[RPBE] (111) cubic Tl7Pu surface in Fm-3m, no. 225 (remark: relaxed again to a volume 9% larger than its try's): H adsorption energy (RPBE) = 0.25 eV
[RPBE] Ho2TaPt9 in P4/mmm, (113) surface: H adsorption energy (RPBE) = -0.68 eV
[RPBE] (010) orthorhombic GaNbGe surface in Cmcm, no. 63: H adsorption energy (RPBE) = 0.08 eV
[RPBE] (11-20) hexagonal NiMgEr surface in P-62m, no. 189, slab: large: H adsorption energy (RPBE) = -0.694 eV, CO adsorption energy (RPBE) = -2.20 eV, RPBE adsorption energy of H relative to that of CO = 1.51 eV
[RPBE] (001) tetragonal Mn2YGeSi surface in I4mm, no. 107: H adsorption energy (RPBE) = -0.36 eV, S adsorption energy (RPBE) = -2.95 eV, RPBE adsorption energy of H relative to that of S = 2.59 eV
[RPBE] (11-20) hexagonal PtBa surface in P63/mmc, no. 194, slab: large: H adsorption energy (RPBE) = -0.413 eV, CO adsorption energy (RPBE) = -1.67 eV, RPBE adsorption energy of H relative to that of CO = 1.25 eV
[RPBE] GdPd3 in Pm-3m, (111) surface: H adsorption energy (RPBE) = -0.60 eV
[RPBE] (001) monoclinic Fe2Sr2Ge2N surface in C2/m, no. 12: H adsorption energy (RPBE) = 0.00 eV
[RPBE] SmMgPt in P-62m: H adsorption energy (RPBE) = -0.66 eV, RPBE adsorption energy of H relative to that of NH2 = 0.50 eV
[RPBE] Pd13B2 in P-1: H adsorption energy (RPBE) = -0.36 eV, OH adsorption energy (RPBE) = -0.35 eV
[RPBE] (001) tetragonal AlCoFe6 surface in P4/mmm, no. 123: H adsorption energy (RPBE) = -0.308 eV, CO adsorption energy (RPBE) = -1.58 eV, RPBE adsorption energy of H relative to that of CO = 1.28 eV
[RPBE] (112) orthorhombic CoW2B2 surface in Immm, no. 71: H adsorption energy (RPBE) = -0.62 eV
[RPBE] La2Pd15Ag2 in R-3m, (11-20) surface: H adsorption energy (RPBE) = -0.35 eV, S adsorption energy (RPBE) = -1.74 eV, RPBE adsorption energy of H relative to that of S = 1.39 eV
[RPBE] (001) monoclinic Ir5Mn surface in C2/m, no. 12, slab: large: H adsorption energy (RPBE) = -0.523 eV
[RPBE] (10-14) rhombohedral ZrHfN2 surface in R-3m, no. 166: H adsorption energy (RPBE) = -0.25 eV, OH adsorption energy (RPBE) = -1.451 eV, RPBE adsorption energy of H relative to that of OH = 1.20 eV
[RPBE] (010) orthorhombic PdLa surface in Cmcm, no. 63: H adsorption energy (RPBE) = -0.334 eV, CO adsorption energy (RPBE) = -0.98 eV, RPBE adsorption energy of H relative to that of CO = 0.64 eV